Calculations on a fcc silver(111) slab (9.6 Å slab) with GGA-PBE yield a DOS near EF (about ±0.2 eV) of 0.310 states/eV per atom.
Calculations on a MnP-type platinum silicide(001) slab (5.9 Å slab) with GGA-PBEsol yield a DOS near EF (about ±0.2 eV) of 0.543 states/eV per atom.
With GGA-PBEsol, we obtain for a (110) film of Ga2Cu (about 10 Å thick, with Pt for the outermost Ga) a DOS near EF (about ±0.2 eV) of 0.466 states/eV per atom.
With GGA-PBEsol, we obtain for a rock-salt yttrium antimonide(110) slab [#225] (8.7 Å slab) a DOS near EF (about ±0.2 eV) of 0.246 states/eV per atom.
With r²SCAN, we obtain for a ruthenium dioxide(001) slab [#136] (7.7 Å slab) a DOS near EF (about ±0.2 eV) of 0.465 states/eV per atom.
With GGA-PBEsol, we obtain for the (100) face of niobium cobalt nickel silicide (NbCoNiSi2) [#119] (7.1 Å slab) a DOS near EF (about ±0.2 eV) of 0.921 states/eV per atom.
Calculations on the (010) face of ZrGa2 intermetallic [#65] (6.5 Å slab) with GGA-PBEsol yield a DOS near EF (about ±0.2 eV) of 0.380 states/eV per atom.
With GGA-PBEsol, we obtain for the (001) face of zirconium titanium nitride (Zr2TiN3) [#139] (13.5 Å slab) a DOS near EF (about ±0.2 eV) of 0.364 states/eV per atom.